W [Im-3m], randomly placed Al atoms on W sites, 12.0 per 100 lattice sites, atoms at rest, averaged over directions by LDA + Kubo-Greenwood on PBEsol geometries (remark: not checked against measurements; spin-orbit coupling, which is left out, would probably raise it) => residual (zero-temperature) resistivity 100 μΩ-cm, residual resistivity per unit defect concentration 8.3 μΩ cm per % of sites
reaction FeH<sub>2</sub>(CO)⁺(g, rearranged) → FeH(CO)⁺(g) + H(g) by ωB97M-V//ωB97X-D3(BJ) (remark: not checked against measurements) => dissociation energy D_0 3.15 eV
the gas-phase reaction Al(NMe2)(OiPr)2 → Al(OiPr)2 + NMe2 by a collision-limit estimate on ωB97M(2)//PBE0-D3(BJ) (remark: not checked against measurements) => upper-bound log10 k(p→∞) at 200 °C, with k in s⁻¹ -22.8, upper-bound log10 k(p→∞) at 300 °C, with k in s⁻¹ -15.4, upper-bound log10 k(p→∞) at 400 °C, with k in s⁻¹ -10.1
clean Mo(110), reaction Ru(tmm)(CO)3 → Ru(tmm)(CO)2* + CO* (Ru(tmm)(CO)3 = tricarbonyl(trimethylenemethane)ruthenium), lateral cell area: 1.12 nm² by rev-vdW-DF2//r2SCAN+rVV10 (remark: r2SCAN+rVV10 missed its lab check on barriers; a lower path may exist) => E<sub>TS</sub> − E(separated reactants) -4.75 eV
underdense amorphous InGaZnO<sub>4</sub> of density 4.75 g/cm³, O atom (bonded to 2 Ga and 1 Zn; 3.94 Å from the defect) at an O vacancy (charge 0; the missing O was bonded to 3 In; nearest metals In at 1.7 Å, In at 1.9 Å, In at 2.0 Å, Zn at 3.1 Å and Zn at 3.4 Å) by r²SCAN (remark: such values missed their lab check; a learned potential made the glass) => nuclear quadrupole coupling constant C_Q of ¹⁷O 4.97 MHz, asymmetry parameter of the nuclear quadrupole interaction 0.42
hydroxyl-terminated beta-Ga<sub>2</sub>O<sub>3</sub> (010) surface carrying 5.8 OH/nm² at terminal sites and 5.8 OH/nm² at bridging sites, surface Ga atom (bonded to 5 O; 1.9 Å below the surface's top heavy atom; one of 4 alike) by r2SCAN ΔSCF on r2SCAN+rVV10 geometries (remark: its lab check passed, but had no case like this) => Ga 2p3/2 relative binding energy (substrate line set to zero) 0.11 eV, Ga 2p3/2 XPS shift due to initial-state effects, measured from the substrate's own peak -0.09 eV, ΔBE_final(Ga 2p3/2) vs. substrate peak 0.20 eV
unsupported 7-cation-layer (100) slab cleaved from ferroelectric o-ZrO<sub>2</sub> (Pca21), polar axis ∥ c, adsorbate-free by HSE06 on r2SCAN+rVV10 geometries (remark: not checked against measurements; the k-mesh can miss a band edge) => average ionization potential of the two surfaces 8.29 eV, EA (average of both surfaces) 3.20 eV, theoretical bandgap (counting any surface states) 5.10 eV
amorphous gallium zinc oxide with an atomic Ga:Zn ratio of 1:1, Zn atom (bonded to 5 O; 3.93 Å from the defect) at an O vacancy (charge +2; the missing O was bonded to 2 Ga and 1 Zn; nearest metals Zn at 2.7 Å, Ga at 2.7 Å, Ga at 3.1 Å, Zn at 3.7 Å and Ga at 3.8 Å) by LAK on r2SCAN geometries (remark: such values missed their lab check; a learned potential made the glass) => C_Q(⁶⁷Zn) -27.0 MHz
a free-standing (010) film of 6 cation layers cut from monoclinic (P21/c) Hf0.5Zr0.5O2, Hf and Zr in alternate planes, with 1 × (O replaced by NH) on each face per 27 Å² cell by one-shot HSE06 on r2SCAN+rVV10 orbitals and geometries (remark: not checked against measurements; sensitive to the arrangement of H; the k-mesh can miss a band edge) => EA (bulk band edge, mean of both faces) 2.32 eV
Ga-substituted polar orthorhombic Hf<sub>0.75</sub>Zr<sub>0.25</sub>O<sub>2</sub> with Ga on 6.25% of cation sites and 1.56% of the O sites vacant to compensate it, zero stress, one Hf<sub>23</sub>Zr<sub>7</sub>Ga<sub>2</sub>O<sub>63</sub> special quasirandom structure (SQS) by r2SCAN+rVV10 => effective coordination of O atoms 3.3, mean bond distance of O to its bonded neighbours 2.118 Å
hydroxylated monoclinic HfO<sub>2</sub>(-111) with terminal and bridging OH densities of 2.3 and 2.3 nm⁻² respectively, band of the O-H stretch of hydrogen-bonded OH bonded to two Hf and Mo (one mode per cell) at the reacting site after the step Mo(CO)6 → Mo(CO)5* + CO, lateral cell size 1.3 nm² by r2SCAN+rVV10 (remark: such values missed their lab check in r2SCAN+rVV10; the product may have lower forms) => harmonic vibrational frequency 2683 cm⁻¹, harmonic wavenumber after deuteration (H → D) 1963 cm⁻¹
clean Cu(111), reaction Ru(tmm)(CO)3 → Ru(tmm)(CO)2* + CO* (Ru(tmm)(CO)3 = tricarbonyl(trimethylenemethane)ruthenium) at a full inhibitor layer of ethanol (bound by EtOH → C2H5O* + ½ H2; 4.7 per nm²), less one molecule per cell,, lateral cell area: 1.48 nm² by optB88-vdW//r2SCAN+rVV10 (remark: not checked against measurements; the inhibitors move aside, over an unknown barrier) => energy change of reaction from isolated reactants to adsorbed products -0.25 eV
gas-phase dissociative electron attachment e⁻ + LaHEt2 → LaHEt + C2H5⁻ by r2SCAN-D4//ωB97X-D3(BJ) (remark: not checked against measurements) => 0 K thermochemical threshold energy 2.90 eV
Ru(CH3)Cl3 adsorbed on Ru(0001) by r2SCAN+rVV10//rev-vdW-DF2 (remark: the same calculation in rev-vdW-DF2 missed its lab check) => E<sub>f</sub> (vs. Ru(s), CH<sub>4</sub>(g), HCl(g), H<sub>2</sub>(g)) -3.20 eV
gaseous MoCpBr, name: bromo(cyclopentadienyl)molybdenum by ωB97M-V without VV10//ωB97X-D3(BJ) (remark: not checked against measurements) => mean static electronic polarizability volume α′ 16.5 Å3
first transition state in the aqueous cleavage of the Si-O bond of Si(OH)-O at a bridgehead of the cage Si(OSiH2O)3SiH (a cluster model of SiO2) by F⁻, 3 further explicit waters, etchant at 1 mol/L, associative path; at this point: Si-F forms by B3LYP-D4/C-PCM => Si-O bond distance (bond to the leaving group) 1.674 Å, imaginary-mode frequency ν<sub>i</sub> (magnitude) 157 cm⁻¹, length of the forming Si–F bond 2.312 Å, forming bond–leaving group bond angle 176 °
Nb<sub>2</sub>CP MAX phase, relaxed using the r2SCAN functional by HSE06 => ballistic conductance per unit area across the (0001) plane 0.626 ×10¹⁵ S/m², ballistic conductance per unit area across the (10-10) plane 0.577 ×10¹⁵ S/m², ballistic conductance per unit area across the (11-20) plane 0.571 ×10¹⁵ S/m², ballistic conductance per unit area across the (10-11) plane 0.583 ×10¹⁵ S/m²
aqueous SiH(OH)<sub>2</sub>-GeH<sub>3</sub> + OH⁻ reaction (Si–Ge cleavage, SiGe cluster model), extra explicit waters: 3, etchant: 1 M, mechanism: associative by PBE0-D3(BJ)/SMD//B3LYP-D4 (remark: this method missed its lab check) => reactant-complex free energy at 25 °C, referenced to the free reactants -12.1 kJ mol⁻¹, ΔG<sub>TS1</sub> relative to the sum of the isolated reactants (Si–O bond making, T = 25 °C) 38.8 kJ mol⁻¹, ΔG(INT1, adduct) at 25 °C relative to separated reactants 8.1 kJ mol⁻¹, ΔG(separated reactants → Int2) at 25 °C, with the bond cleaved and a new substituent on the central atom -43.0 kJ mol⁻¹, ΔG‡ for H transfer via TS3 measured from the separated reactants at 25 °C -20.9 kJ mol⁻¹, relative Gibbs energy of the post-reaction complex (25 °C, separated reactants as zero) -96.7 kJ mol⁻¹
metal-ferroelectric-metal stack of (001)-oriented Pca2_1 Hf<sub>0.5</sub>Zr<sub>0.5</sub>O<sub>2</sub> and Si-terminated CoSi<sub>2</sub>(001) at zero bias, 4 cation planes thick, ordered alloy, fluorite-type CoSi2 strained to fit the film, abrupt single-domain model, polarization counted from cubic fluorite, at the interface that the polarization points toward by r2SCAN+rVV10 (remark: not checked against measurements; the electrode is strained by up to 5.1%) => areal density of O(film)–Si(electrode) contacts 7.6 per nm², minimum distance between O in the film and Si in the electrode 1.73 Å, average contact length d<sub>avg</sub> from oxygen in the film to silicon in the electrode 1.73 Å, areal density of Hf(film)–Si(electrode) contacts 15.1 per nm², minimum distance between Hf in the film and Si in the electrode 2.82 Å, average contact length d<sub>avg</sub> from hafnium in the film to silicon in the electrode 2.96 Å
cleavage of the Ge-H bond in Ge(GeH<sub>3</sub>)<sub>2</sub>(OH)-H (Ge cluster model) by aqueous OH⁻, extra explicit waters: 3, etchant: 1 M, mechanism: associative by B3LYP-D4/C-PCM (remark: this method missed its lab check; rough, as its top isn't a saddle; ωB97M-V's barriers for Ge and SiGe are far above those from measured etch rates) => Gibbs free energy rise ΔG (25 °C, between the two barrier-defining points of ωB97M-V) 118.0 kJ mol⁻¹
acetylacetone (enol) adsorbed on α-quartz SiO2(0001) with 9.7 geminal silanols per nm², undissociated, 0.70 molecules/nm² by HSE06-D3//r2SCAN+rVV10 (remark: the same calculation in r2SCAN+rVV10 missed its lab check) => adsorption energy (negative if bound) -0.65 eV
surface reaction CH<sub>4</sub>_ads → CH<sub>3</sub>_ads + H_ads on single-crystal Ni(111) by harmonic transition-state theory on r2SCAN+rVV10//rev-vdW-DF2 (remark: the same calculation in rev-vdW-DF2 missed its lab check on barriers) => log10 k<sub>fwd</sub> (s⁻¹) at 200 °C 3.4, log10 k<sub>fwd</sub> (s⁻¹) at 300 °C 4.7, log10 k<sub>fwd</sub> (s⁻¹) at 400 °C 5.6, log10 of the reverse rate coefficient in s⁻¹ per surface site at 300 °C, for unit coverages of the reacting species 4.6, log10 of the reaction probability per incident gas molecule at 300 °C -6.5
the aqueous conversion of [MoF(OH)5]²⁻ (octahedral, triplet) to [MoOF(OH)3]²⁻ (trigonal bipyramidal, singlet), balanced by liquid water by PBE0-D3(BJ)/SMD//B3LYP-D4 with no outer waters (remark: not checked against measurements) => Gibbs energy change under standard-state conditions at 25 °C 25.9 kJ mol⁻¹
the Σ53 (720)[001] symmetric tilt grain boundary in diamond-cubic Si by r²SCAN => r<sub>max</sub> of interstitial sites (site centre to nearest nucleus) 2.57 Å